Within PW91, BiRuO<sub>3</sub> in R3c is found to have a density of states within about 0.2 eV of the Fermi level of 0.621 states/eV per atom. Within PBE, Hf<sub>2</sub>V<sub>2</sub>GeSi in P4mm is found to have a formation energy of -0.68 eV/atom. NiCo<sub>3</sub>Si<sub>8</sub> in R-3m (pressure: 4 GPa) was studied in r2SCAN, where its volume equals 12.3 Å³/atom. NbPtAl<sub>2</sub> in I-4m2 was studied in MACE-MPA-0 (machine-learned potential), where its shear modulus (Hill average) equals 57.66 GPa, its Young's modulus (Hill average) equals 156.9 GPa, its elastic constant C11 equals 226.4 GPa, its elastic constant C12 equals 181.2 GPa, its elastic constant C13 equals 151.4 GPa and its elastic constant C33 equals 271.0 GPa. Zr<sub>2</sub>S<sub>3</sub>Se in P3m1 was studied in GW (G0W0@LDA), where its computed smallest direct gap equals 1.648 eV. Ge3Si11 in Imm2 (+3% uniaxial strain along [100], other dimensions held) was studied in PBE (remark: doubtful: the gap is so narrow that the bands may be inverted), where its mean electron effective mass equals 0.31 m_e. YPdTlO<sub>4</sub> in I4mm was studied in MACE-MPA-0 (machine-learned potential), where its lowest optical phonon at the zone centre (negative if imaginary) equals -135.5 cm⁻¹. Measurements on AlPO4 (phase not stated) find an optical gap of 8.1 eV. berlinite (AlPO4) in P3121 was studied in GLLB-SC, where its computed band gap equals 10.01 eV.